According to r2SCAN+rVV10, a surface O atom (bonded to H and Si, and to Hf of the adsorbate; 0.1 Å above the adsorbate-free surface's top heavy atom) beside the adsorbed product of the step O-H* + Hf(NEtMe)4 → O-Hf(NEtMe)3* + HNEtMe on α-cristobalite SiO2 (101) with silanol number αOH = 4.9 nm⁻² (single silanols) (coverage 0.61 per nm²) (remark: the product may have lower forms) has a bonded O–H distance of 0.97 Å, a bonded O–Si distance of 1.65 Å and an O–Hf bond length to the adsorbate of 2.53 Å.

At the r2SCAN+rVV10 level, an O atom (bonded to H and C; donating an H bond to O) of intact adsorbed HCOOH on am-Al2O3 with a surface OH concentration of 7.2 per nm² (coverage 0.90 per nm²) (remark: one small patch, and a learned potential made the glass; the surface is metastable, as it has a lower form; at best metastable, as a reacted form is lower) shows a bonded O–H distance of 1.04 Å, a bonded O–C distance of 1.29 Å, a H···O distance of the donated hydrogen bond of 1.51 Å and a height along the surface normal, measured from the adsorbate-free slab's topmost heavy atom of 0.9 Å.